Computed values

According to HSE12s, Ti3AlC [R-3m, no. 166] has a density of states within about 0.4 eV of the Fermi level of 0.508 states/eV per atom. According to DFT-PBEsol, a Cu atom occupying an Au lattice site in Ba2AuZn3 [Fmmm, no. 69] (1 in 4) has a density of states within about 0.4 eV of the Fermi level of 0.678 states/eV per atom. At the DFT-PBEsol level, La4Al2O [I4/mmm, no. 139] shows an elastic constant C33 of 70.88 GPa, an elastic constant C44 of 2.72 GPa, a Poisson's ratio (Hill average) of 0.390, a longitudinal speed of sound in a polycrystal of 3.698 km/s, a transverse speed of sound in a polycrystal of 1.569 km/s and an elastic Debye temperature of 175.2 K. According to r2SCAN+SOC, In2Ga2S5Se [C2, no. 5] has a hole mass (harmonic mean over directions) of 0.737 m_e. According to EAM (force field), Fe2CoNiPt2 [Amm2, no. 38] has a volume of 11.8 Å³ per atom. According to r2SCAN+SOC, a (10-10)-oriented surface of Ta4Nb5 [P-3m1, no. 164] (12.0 Å film) has a work function of 3.83 eV. At the rev-vdW-DF2 level, a (110)-oriented surface of LaPt [Fm-3m, no. 225] (4.2 Å film) shows a surface energy of 1.11 J/m². At the r2SCAN0 level, a Te atom occupying a Br lattice site in K3F2Br [Immm, no. 71] (1 in 5) shows a calculated widest gap near the Fermi level of 3.062 eV, a calculated gap between filled and empty levels of 2.375 eV, a net spin moment of the cell of 1 μB and a largest spin moment on one atom of 0.762 μB. At the DFT-HSE06 level, a (110)-oriented surface of Al2GeTe [I-42d, no. 122] (10.5 Å film) shows a surface energy of 0.65 J/m². According to r2SCAN+SOC, a Ca atom occupying a Sr lattice site in Sr2Pt3Ga4Sn [P-4m2, no. 115] (1 in 8) (remark: doubtful: it includes the strain energy of another functional's geometry) has a substitution energy of 0.07 eV. At the RPA@r2SCAN level, Hf6CN [P312] shows an energy of mixing from Hf3N and Hf3C in the P6322 structure of -0.059 meV/atom. According to MACE-MPA-0 (machine-learned potential), PtPd6Au2 [C2/m, no. 12] has an energy of formation of -0.04 eV per atom.